DFT results

Al(CH3)3Cl* + MoO2Cl* → Al(CH3)2Cl* + MoO2(CH3)Cl* on Mo(110); harmonic transition-state theory on rev-vdW-DF2 (remark: this method missed its lab check on barriers; a pose with a barely broken bond is lower; a lower minimum lies just before the saddle; only an estimate, as no saddle converged; further bonds break past the saddle); log10 k_fwd (s⁻¹ per site, unit coverages) at 200 °C 8.9; log10 k_fwd (s⁻¹ per site, unit coverages) at 300 °C 9.2; log10 k_fwd (s⁻¹ per site, unit coverages) at 400 °C 9.4